Calculated properties

Mn4Co3Ni [I4/mmm], (100) surface, 10.0 Å film by HSE06 => electronic density of states near the Fermi level (within about 0.2 eV) 0.384 states/eV per atom, spin polarization near the Fermi level -31.80 %, maximum site-projected spin moment 3.962 μ_B